DFT results

Within r2SCAN+rVV10 with HSE06 band edges, Ru$_5$Si$_3$(010)/SnF$_4$(001), fit 2 (remark: this method failed a lab check: a barrier's change between two metals on one substrate) is found to have a Φ$_{Bn}$ of 0.159 eV and a Φ$_{Bp}$ of 5.38 eV. Within r2SCAN+rVV10 with HSE06 band edges, Im-3m K(100) on R-3c Al2O3(11-23) (remark: this method failed a lab check: a barrier's change between two metals on one substrate) is found to have a Φ$_{Bn}$ of 4.17 eV and a Φ$_{Bp}$ of 4.03 eV. Within r2SCAN+rVV10 with HSE06 band edges, Pt(111) on TiO2-ended SrTiO3(001) (cubic perovskite structure) is found to have a Φ$_{Bn}$ of 0.884 eV. Within r2SCAN+rVV10 with HSE06 band edges, Fe(110) on TiO$_2$(110) (brookite structure) is found to have a Φ$_{Bn}$ of 0.405 eV. Within r2SCAN+rVV10 with HSE06 band edges, the Bi(0001)–1L Sb$_2$Te$_3$ interface (remark: this method failed a lab check: a barrier's change between two contacts, against spectra) is found to have a Φ$_{Bn}$ of -0.237 eV and a Φ$_{Bp}$ of 0.971 eV. Within r2SCAN+rVV10 with HSE06 band edges, W$_2$B(211)/BaSnO$_3$(100) (remark: this method failed a lab check: a barrier's change between two metals on one substrate) is found to have a Φ$_{Bn}$ of -0.618 eV and a Φ$_{Bp}$ of 3.20 eV. a Hf$_3$Si$_2$/GaP(001) Schottky junction was studied in r2SCAN with HSE06 band edges (remark: this method failed a lab check: a barrier's change between two contacts on one III–V crystal; this method failed a lab check: a barrier's change between two nitrides or other such compounds on Si or Ge), where its Φ$_{Bn}$ equals 1.19 eV and its Φ$_{Bp}$ equals 1.04 eV. Within r2SCAN+rVV10 with HSE06 band edges, Sc$_5$Si$_3$(10-10)/SnO$_2$(100) (remark: this method failed a lab check: a barrier's change between two metals on one substrate) is found to have a Φ$_{Bn}$ of -0.426 eV and a Φ$_{Bp}$ of 3.28 eV. Pd$_2$B(101)/InF$_3$(01-12) was studied in r2SCAN+rVV10 with HSE06 band edges (remark: this method failed a lab check: a barrier's change between two metals on one substrate), where its Φ$_{Bn}$ equals 1.05 eV and its Φ$_{Bp}$ equals 5.39 eV. Fm-3m Ag(111) on P63mc ZnO(11-20) was studied in r2SCAN+rVV10 with HSE06 band edges (remark: this method failed a lab check: a barrier's change between two metals on one substrate), where its Φ$_{Bn}$ equals 0.434 eV and its Φ$_{Bp}$ equals 2.09 eV. In experiments on Ag on ZnO, the Schottky barrier for electrons is 0.77 eV ((0001) face, Zn-terminated, n-type). TiSb$_2$(112)/AlN(0001)B, fit 4 was studied in r2SCAN+rVV10 with HSE06 band edges (remark: this method failed a lab check: a barrier's change between two metals on one substrate), where its Φ$_{Bn}$ equals 2.54 eV and its Φ$_{Bp}$ equals 3.11 eV. Within r2SCAN+rVV10 with HSE06 band edges, V$_2$AlC(0001)/LiF(100) (remark: this method failed a lab check: a barrier's change between two metals on one substrate) is found to have a Φ$_{Bn}$ of 5.98 eV and a Φ$_{Bp}$ of 5.87 eV. Within r2SCAN+rVV10 with HSE06 band edges, Ti$_5$Se$_4$(110)/CaO(100) (remark: this method failed a lab check: a barrier's change between two metals on one substrate) is found to have a Φ$_{Bn}$ of 0.952 eV and a Φ$_{Bp}$ of 4.36 eV. Within r2SCAN+rVV10 with HSE06 band edges, Al(001) on MgAl$_2$O$_4$(001) (spinel structure) is found to have a Φ$_{Bn}$ of 2.28 eV. SrNbO$_3$(010)/SrHfO$_3$(010) was studied in r2SCAN+rVV10 with HSE06 band edges (remark: this method failed a lab check: a barrier's change between two metals on one substrate), where its Φ$_{Bn}$ equals 1.03 eV and its Φ$_{Bp}$ equals 4.71 eV. Within r2SCAN+rVV10 with HSE06 band edges, P63/mmc Mg(0001) on Fm-3m CaS(100) (remark: this method failed a lab check: a barrier's change between two metals on one substrate) is found to have a Φ$_{Bn}$ of 0.786 eV and a Φ$_{Bp}$ of 2.61 eV. a NiSi$_2$/BeTe(001) Schottky junction was studied in r2SCAN with HSE06 band edges (remark: this method failed a lab check: a barrier's change between two contacts on one III–V crystal; this method failed a lab check: a barrier's change between two nitrides or other such compounds on Si or Ge), where its Φ$_{Bn}$ equals 1.42 eV and its Φ$_{Bp}$ equals 0.987 eV. Within r2SCAN+rVV10 with HSE06 band edges, Ta$_2$B(001)/AlAs(100) (remark: this method failed a lab check: a barrier's change between two metals on one substrate) is found to have a Φ$_{Bn}$ of 1.08 eV and a Φ$_{Bp}$ of 0.900 eV. a Pt$_2$Si/Si(110) Schottky junction was studied in r2SCAN with HSE06 band edges, where its Φ$_{Bn}$ equals 0.719 eV and its Φ$_{Bp}$ equals 0.400 eV. When Pt2Si on Si is measured, the Schottky barrier for electrons is 0.78 eV. the RuO$_2$(110)–1L arsenene interface was studied in r2SCAN+rVV10 with HSE06 band edges (remark: this method failed a lab check: a barrier's change between two contacts, against spectra), where its Φ$_{Bn}$ equals 0.475 eV and its Φ$_{Bp}$ equals 1.63 eV. α-W(110)/Ba$_2$SnO$_4$(001) was studied in r2SCAN+rVV10 with HSE06 band edges (remark: this method failed a lab check: a barrier's change between two metals on one substrate), where its Φ$_{Bn}$ equals 0.522 eV and its Φ$_{Bp}$ equals 3.90 eV. Ho(0001)/BaSe(100) was studied in r2SCAN+rVV10 with HSE06 band edges (remark: this method failed a lab check: a barrier's change between two metals on one substrate; 4f levels left out), where its Φ$_{Bn}$ equals 0.0656 eV and its Φ$_{Bp}$ equals 2.60 eV. Within r2SCAN+rVV10 with HSE06 band edges, Ru(0001) on Ta2O5(100) (B-type pentoxide structure) is found to have a Φ$_{Bn}$ of 1.16 eV. Within r2SCAN+rVV10 with HSE06 band edges, Al(111)/GaSb(111)B, fit 4 (remark: this method failed a lab check: a barrier's change between two metals on one substrate) is found to have a Φ$_{Bn}$ of 0.714 eV and a Φ$_{Bp}$ of -0.0992 eV. When Al on GaSb is measured, the Schottky barrier for electrons is 0.6 eV (300 K, n-type, highest reported value).